## [Au(C2H8N2)(H2O)2]³⁺(aq) ⇌ [Au(C2H8N2)(OH)(H2O)]²⁺(aq) + H⁺(aq), ligand, in any protonation state: ethylenediamine
DLPNO-CCSD(T)/CBS//B3LYP-D4 plus ωB97M-V/SMD solvation with no outer waters and a literature proton hydration energy results
remark: the same calculation in ωB97M-V/SMD missed its lab check; the method's mean absolute error on like measurements is 4.4 log units
−log Ka at 25 °C: -10.6

## bare TiN(100), ordered monolayer of the phosphonic acid C18H39O3P (R-PO(OH)2 → RPO3H* + ½ H2, R = octadecyl), 3.74 molecules per nm², 1 per cell
optB88-vdW on rev-vdW-DF2 geometries results
remark: not checked against measurements
energy of reaction per attached molecule starting from the unfunctionalised substrate and the gas (negative if downhill): -5.27 eV

## alpha-Al2O3, palladium-on-aluminum substitution (Pd_Al), charge -1, spin 1, about C3 symmetry, nucleus: O with 3 Al at 1.81 to 1.95 Å and 1 Pd at 2.18 Å, 2.18 Å from the atom with the most spin, mean of 6 alike
DD-PBE0 on HSE06 geometries results
a_iso(¹⁷O): -32.6 MHz
anisotropic part b of the ¹⁷O hyperfine interaction (A∥ = a_iso + 2b): -8.77 MHz
¹⁷O NQCC: 2.20 MHz
∫(ρ↑ − ρ↓) dV over the atom's Voronoi cell: 0.092 electrons

## (101)-oriented alpha-cristobalite SiO2 with a silanol number of 4.9 OH/nm2 (all single silanols), reaction O-TaCl2(OH)2* + H2O → O-TaCl(OH)3* + HCl (co-reactant's ligand exchange; following O-H* + TaCl5 → O-TaCl4* + HCl and then O-TaCl4* + H2O → O-TaCl3(OH)* + HCl and then O-TaCl3(OH)* + H2O → O-TaCl2(OH)2* + HCl; the grafted Ta is bonded to one O and one OH of the surface), periodic cell with a 1.63 nm² cross section
r2SCAN+rVV10 results
E_HOMO − E_vac of the slab before the reaction step: -7.83 eV
E_LUMO − E_vac of the slab before reaction: -3.48 eV
slab HOMO energy vs. vacuum after reaction (any gas-phase product removed): -7.63 eV
E_LUMO − E_vac of the slab after reaction, with any gaseous byproduct removed: -2.91 eV

## m-HfO2, sulfur-barium pair (S_O–Ba_Hf), charge +1, spin 1/2, on the O site with 3 Hf at a mean 2.08 Å, about C1 symmetry, nucleus: Ba with 7 O at 2.34 to 3.36 Å and 1 S at 2.84 Å, part of the defect, 2.84 Å from the atom with the most spin
HSE06 hybrid DFT results
remark: this charge is never the stable one; the isotropic part lacks core polarization
principal ¹³⁷Ba hyperfine value (smallest in size): -4.57 MHz
principal ¹³⁷Ba hyperfine value (middle in size): -5.00 MHz
principal ¹³⁷Ba hyperfine value (largest in size): 45.3 MHz

## monoclinic ZrO2 [P21/c], Al on Zr's site next to Hf on Zr's site, charge 0, spin 1/2, about C1 symmetry, nucleus: Al with 6 O at 1.85 to 2.11 Å, part of the defect, 2.11 Å from the atom with the most spin
DD-PBE0 on HSE06 geometries results
remark: a lower, rearranged state exists; the isotropic part lacks core polarization
isotropic ²⁷Al HFCC: -14.9 MHz
²⁷Al anisotropic hyperfine constant b (A∥ = a + 2b): 0.84 MHz

## MgAl2O4 spinel [Fd-3m], silicon-on-oxygen substitution (Si_O)
HSE06 hybrid DFT results
remark: an unsure finite-size correction; the host's gap may be too narrow
(+5/+4) charge transition level above the VBM: 1.42 eV
(+5/+4) charge transition level below the CBM: 5.76 eV

## initial complex formed between VOCl3 and N2H4 in the gas phase before protolytic cleavage to VO(NH2NH)Cl2 and HCl, S = 0
r2SCAN-D4//ωB97X-D3(BJ) results
remark: not checked against measurements
enthalpy change from the free reactants at 298 K: -77.1 kJ mol⁻¹

## β-Ga2O3, vacancy-sulfur pair (Va_Ga–S_O), Ga site with 4 O neighbours at a mean 1.84 Å and O site with 3 Ga neighbours at a mean 1.87 Å, magnetic moment 0 μ_B at q = +1 and 1 μ_B at q = 0
HSE06 hybrid DFT results
remark: one charge is never the lowest (negative U); the same atoms are lower as another defect; it has rearranged away from the named sites; the host also self-traps holes; from an extrapolated curve; such barriers missed their lab check, and real ones can be far lower
Marcus activation energy for hole capture by the defect in charge state 0: 0.12 eV

## MoO2I2(a) → MoOI2(a) + O(a) on the Mo(321) surface with a preadsorbed boron density of 16.2 atoms/nm², simulation cell of 1.11 nm² in the surface plane
harmonic transition-state theory on RPBE//rev-vdW-DF2 results
remark: the saddle has no imaginary mode on a rigid slab; the surface itself rearranges; the search may have missed a lower arrangement of the layer; may be too fast, as any rise to the separated fragments isn't counted
log10 of the reaction probability per gas-surface collision at 300 °C: -0.4

## a Ga dangling bond (backed by three N) with Ge in place of the Ga near the interface of HfO2 on GaN(0001), 0.7 Å into the GaN from interface 1, the Ga face, (0001), of GaN against HfO2
r2SCAN meta-GGA results
remark: one site in one model; shallow levels aren't counted
lowest-energy charge state with the Fermi level at the GaN valence band edge: 2 e
equilibrium charge state with EF at the conduction band edge of GaN: 0.00 e

## WCl6 + Al(N(CH3)2)3 → W(N(CH3)2)Cl5 + Al(N(CH3)2)2Cl (ligand exchange, gas phase)
PBE0-D3(BJ)//ωB97X-D3(BJ) results
remark: not checked against measurements
298 K enthalpy of the transition structure for elementary step 2 of 2 on the singlet PES relative to infinitely separated reactants: -36.8 kJ mol⁻¹